DFT results

compound & case & functional & remark & (-1/-2) charge transition level above the VBM of 4H-SiC [eV] & -1/-2 defect level measured down from the conduction-band bottom of 4H-SiC [eV] & thermodynamic charge-state transition energy (-1/-2) measured from the valence band top of amorphous SiO$_{2}$ [eV] & (-1/-2) charge transition level below the CBM of amorphous SiO$_{2}$ [eV] \\
\hline
C vacancy near the SiO$_{2}$ interface on both polar faces of 4H-SiC (model 3) & 6.4 Å into the 4H-SiC from interface 1, the Si face, (0001), of 4H-SiC against SiO2, at a site bonded to 4 Si & DFT-HSE06 & one site in one model; this method missed its lab check & 2.83 & 0.30 & 5.27 & 2.21 \\